| formula | space group | system | theory | remark | result |
|---|---|---|---|---|---|
| 4H-SiC | - | Ga incorporated on the C sublattice (Ga_C), 4H polytype, C(h) site, neutral charge state, 1 unpaired electron, defect concentration 1×10²⁰ cm⁻³ | HSE06 (partly with r²SCAN force constants) + T-matrix and Boltzmann transport | the same calculation in r2SCAN missed its lab check; leaves out scattering by the defect's spin or reorientation; rough, as its electronic state depends on the k-points | mean phonon-defect scattering rate from the force-constant change alone (2 THz) 3.5 ns⁻¹; mean phonon-defect scattering rate from the force-constant change alone (3 THz) 30 ns⁻¹; mean phonon-defect scattering rate from the force-constant change alone (4 THz) 190 ns⁻¹; mean phonon-defect scattering rate from the force-constant change alone (6 THz) 160 ns⁻¹; mean phonon-defect scattering rate from the force-constant change alone (8 THz) 240 ns⁻¹; mean phonon-defect scattering rate from the force-constant change alone (12 THz) 120 ns⁻¹ |
| InGaZnO4 | P2/m | Al on Ga's site next to a vacancy of Ga, Ga and Zn ordered in rows, charge -3, C1 symmetry, local vibrational mode: the highest of 2 found about its light atoms, mainly a stretch of O-Al | DFT-r2SCAN | its lab check passed, but had no case like this | isotope shift of the harmonic wavenumber (¹⁸O in place of ¹⁶O at an O 1.75 Å from the defect's Al) -29.5 cm-1 |
| Ru(0001) with a quarter monolayer of atomic oxygen adsorbed at hcp hollows in a (2×2) arrangement | - | Cl atom (bonded to Ge; one of 3 alike) of intact adsorbed GeCl4, surface concentration Γ = 0.99 nm⁻² | r²SCAN ΔSCF on r²SCAN+rVV10 geometries | its lab check passed, but had no case like this; at best metastable, as a reacted form is lower | core-level Cl 2p3/2 binding energy (from the Fermi level, calibrated to one measured line) 199.26 eV |
| N replacing Si near the interface of SiO₂ on Si(001) | - | 8.9 Å deep on the Si side of interface 1, 4 Si bonds at the site | DFT-HSE06 | one site in one model; this method missed its lab check; includes rebonding | vertical level above valence band of Si (charge +1 to 0) 0.75 eV; relaxation energy after the vertical transition (charge +1 to 0) 0.32 eV; vertical level above valence band of Si (charge 0 to +1) -0.03 eV; relaxation energy after the vertical transition (charge 0 to +1) 0.47 eV; mass-weighted displacement ΔQ between the charge states (+1/0) 5.4 amu^½ Å |
| zinc-blende ZnS | F4̄3m, #216 | Mo incorporated on the Zn sublattice (Mo_Zn) | r²SCAN with HSE06 band edges | a further charge may be stable; a charge may not be stable | lowest stable charge -2 e |
| homogeneous gas-phase protolytic reaction between SiH(CH₃)₃ and CH₃SH producing SiH(CH₃)₂(SCH₃) and CH₄ | - | - | ωB97X-D3(BJ) | - | reaction entropy at 298 K and 1 bar -10.8 J/(mol K); zero-point contribution to the reaction enthalpy 3.8 kJ/mol |
| clean Si(001)-2×1 | - | band of the rock of SiH2 bonded to C and Ge (mixed with the rock of CH3 bonded to Si; one mode per cell) at the reacting site after the step SiH3CH3(g) → SiH2CH3* + H* (at neighbouring atoms of two dimers in one row (bare Si and bare Ge)), 2.4 nm² cell | r²SCAN+rVV10 | not checked against measurements; the product may have lower forms | infrared intensity (per cell, field normal to the surface) 0.0 km/mol |
| bilayer of GaSe-type GaInSe2 (Se-Ga-In-Se from the bottom) on ZrSe2 in AbC BaaB stacking | - | atomic planes listed from the bottom, A/B/C for anions, layers strained to share one in-plane unit cell | rev-vdW-DF2 with spin-orbit coupling | not checked against measurements | valence band maximum relative to the vacuum above (at Γ) -5.943 eV; share of the valence band maximum on layer 1 from the bottom 0.00 %; share of the valence band maximum on layer 2 from the bottom 100 %; conduction band minimum relative to the vacuum above (at M) -5.590 eV; share of the conduction band minimum on layer 1 from the bottom 99 %; share of the conduction band minimum on layer 2 from the bottom 1 % |